DFT results

Q: What does PBEsol give for Zr6Ru4In3 (I4/mmm, no. 139)?
A: The formation energy per atom is -0.46 eV per atom.

Task: estimate the r2SCAN result for Bi2Sb3As3O12 (Pc, no. 7).
Answer: formation energy per atom -1.35 eV per atom

Task: estimate the r²SCAN+rVV10 result for RbAu3Ga4 (P4/mmm, no. 123).
Answer: formation energy per atom -0.23 eV per atom

Q: What does r2SCAN give for Hf2Zr2Tl2C3 (R-3m, no. 166) (without spin polarization)?
A: The formation energy per atom is -0.78 eV per atom.

Q: What does r2SCAN give for Sc2Mo3O12 (Pbcn)?
A: The formation energy per atom is -2.68 eV per atom.

Q: What does PBEsol give for Ta2WC3 (P6_3mc, no. 186)?
A: The formation energy per atom is -0.48 eV per atom.

Q: What does r²SCAN+rVV10 give for LiHgZn2AlS5 (P1, no. 1)?
A: The formation energy per atom is -1.01 eV per atom.

Q: What does r²SCANh give for BeTiN2 (P3m1, no. 156)?
A: The formation energy per atom is -1.46 eV per atom.

Task: estimate the r²SCAN+rVV10 result for Na2YBiTe4 (P2/m, no. 10).
Answer: formation energy per atom -1.10 eV per atom

Task: estimate the r²SCAN+rVV10 result for Sc2HfC2Bi2 (R-3m, no. 166).
Answer: formation energy per atom -0.74 eV per atom

Q: What does r2SCAN give for Hf2TiO6 (P2_1/c, no. 14)?
A: The formation energy per atom is -3.61 eV per atom.

Task: estimate the r2SCAN result for Zr2Ni3Si5 (Ibam).
Answer: formation energy per atom -0.69 eV per atom

Task: estimate the r2SCAN result for Ni2Ir5Au2 (P-3m1, no. 164).
Answer: formation energy per atom 0.06 eV per atom

Q: What does r²SCANh give for AlSb (F-43m)?
A: The formation energy per atom is -0.31 eV per atom.
In experiments on AlSb (F-43m), the formation enthalpy is -50.2 kJ/mol.

Q: What does r²SCAN+rVV10 give for CsTh2I5 (Pbcm, no. 57)?
A: The formation energy per atom is -1.32 eV per atom.

Q: What does r2SCAN give for LaHf3N4 (P6_3/mmc, no. 194)?
A: The formation energy per atom is -1.82 eV per atom.